Simulation summary

1. anatase TiO2 supercell of 16 formula units with 1 B substituting for Ti and 1 F for O, lowest in energy of the arrangements tried, cell shape and volume relaxed, space group P1: r2SCAN+rVV10 (remark: not checked against measurements) average Ti–ligand bond length 1.940 angstrom, effective CN of Ti atoms 5.8, average B–ligand bond length 1.379 angstrom, effective CN of B atoms 3
2. anatase TiO2 co-doped with 2 Y and 1 W on Ti sites per 16 formula units, lowest in energy of the arrangements tried, cell shape and volume relaxed, space group P1: r2SCAN+rVV10 (remark: not checked against measurements) average Ti–ligand bond length 1.938 angstrom, shortest bond distance involving titanium 1.743 angstrom, effective CN of Ti atoms 5.6, maximum displacement of titanium atoms from their ideal sites 0.26 angstrom, average W–ligand bond length 1.890 angstrom, shortest bond distance involving tungsten 1.777 angstrom
3. alpha-PbO2-type polymorph of TiO2 with 2 aluminum and 1 molybdenum co-substituted for titanium in every 16 formula units, lowest in energy of the arrangements tried, cell shape and volume relaxed, space group P1: r2SCAN+rVV10 (remark: not checked against measurements; the α-PbO2-type cell's phonons weren't tested) average Ti–ligand bond length 1.935 angstrom, effective CN of Ti atoms 5.4, average Mo–ligand bond length 1.869 angstrom, effective CN of Mo atoms 5.1, average Al–ligand bond length 1.909 angstrom, effective CN of Al atoms 5.9